## CaAuAl (P4/nmm)
r2SCAN+SOC results
V/N: 22.0 A^3/atom

## Cu₂NiSnO₄ (P2/m), cobalt substituting for copper (site 2 of 2), 25% Co
PBE0 results
calculated largest Eg near the Fermi energy: 1.566 eV
calculated energy gap between occupied and unoccupied states: 1.566 eV
net spin magnetisation per cell: 6 Bohr magnetons
highest spin magnetic moment among all atomic sites: 2.019 Bohr magnetons

## ordered BaSe₀.₅Te₀.₅ (Pmmn), sulfur substituting for selenium, 1 in 8
HSE06 results
remark: doubtful: it includes the strain energy of another functional's geometry
ΔE_sub: 0.07 eV

## Cs2PtF4Cl2 (I4/mmm), (100) surface, 10.4 Å film
LDA results
EA: 4.76 eV

## stannous chloride (C2/m), neutral vacant tin site (5-fold site), 27-atom cell, Cl-rich
HSE06 results
remark: doubtful: it includes the strain energy of another functional's geometry
energy of formation: -2.38 eV

## Ag₃Cu (P6̄m2), (112̄0) facet, 4.2 Å film
EAM (force field) results
surface formation energy: 1.08 J m⁻²

## Hf₂MoPtSi₂ (Pmn2₁), (100) facet, 11.1 Å film
r2SCAN+rVV10 results
density of electronic states g(E) within roughly 0.2 eV on either side of the Fermi level: 0.548 states/eV per atom

## alpha-quartz silica, sodium substituting for silicon, 5.56% Na
r²SCAN results
remark: doubtful: the cell's symmetry or starting geometry may have kept it from a lower structure
net spin magnetisation per cell: 3 Bohr magnetons
highest spin magnetic moment among all atomic sites: 0.595 Bohr magnetons

## MgPd₅Ag₄ (P4/mmm), (101) facet, 9.3 Å film
HISS results
density of electronic states g(E) within roughly 0.2 eV on either side of the Fermi level: 0.187 states/eV per atom

## molybdenum oxytetrachloride (I4)
r2SCAN+rVV10 results
V/N: 22.8 A^3/atom

## Mn₂IrAl (F4̄3m), (110) facet, 4.1 Å film
r2SCAN+rVV10 results
surface formation energy: 1.96 J m⁻²

## PdSi₁₅O₃₂ (P1)
r²SCAN results
unit cell dimension a: 9.466 Å
cell parameter along the b axis: 9.806 Å
c-axis lattice parameter: 9.894 Å

## CoPt₃, (111) thin film, about 11 Å thick, with Ti for the outermost Co
PBEsol+SOC results
vacuum work function: 5.38 eV

## Na₃InP₂O₈ (C2/m), neutral vacant sodium site (6-fold site), 42-atom cell, from the pure elements
HSE06 results
remark: doubtful: it includes the strain energy of another functional's geometry
energy of formation: 5.67 eV

## LaRh₆Se₈ (R3̄)
r²SCAN results
unit cell dimension a: 9.405 Å
c-axis lattice parameter: 11.76 Å

## RuPt₄NiGe₄ (Amm2), neutral vacant germanium site (next to 6 Pt and 1 Ru), 30-atom cell, from the pure elements
HSE06 results
remark: doubtful: it includes the strain energy of another functional's geometry
energy of formation: 2.90 eV

## AlZn₅SeTe₅ (P1), far pair
r²SCAN results
remark: doubtful
E(pair) − E(isolated defects): 0.113 eV

## Ta₃AsP₂ (P6̄m2)
AM05 results
density of electronic states g(E) within roughly 0.4 eV on either side of the Fermi level: 0.199 states/eV per atom

## lead hafnate (C2/m), (110) facet, 7.5 Å film
PET-MAD-S 1.6 (machine-learned potential) results
surface formation energy: 0.58 J m⁻²

## NiIn₅ (I4/mcm), neutral vacant nickel site, 24-atom cell, In-rich
HSE06 results
remark: doubtful: it includes the strain energy of another functional's geometry
energy of formation: 0.48 eV

## Pd3TeSe3 (Cm)
HISS results
V/N: 20.4 A^3/atom

## Sr₃Zn₃Al (P1̄), neutral vacant strontium site (15-fold site), 28-atom cell, from the pure elements
GGA-PBEsol results
energy of formation: 2.10 eV

## Ti₂PdNi₂ (P4/mbm), (100) facet, 13.5 Å film
EAM (force field) results
surface formation energy: 1.53 J m⁻²

## Mo₂RhCo (P4/mmm), tungsten substituting for molybdenum, 1 in 16
vdW-DF3-opt2 results
remark: doubtful: it includes the strain energy of another functional's geometry
ΔE_sub: 0.03 eV